Calculated properties

1. TiTa4 (space group C2/m): DFT-r2SCAN lowest plasma frequency of any direction 5.83 eV, highest plasma frequency of any direction 6.46 eV, plasma frequency along a 5.93 eV, plasma frequency along b 5.83 eV, plasma frequency along c 6.45 eV, root-mean-square Fermi velocity 4.12 10⁵ m/s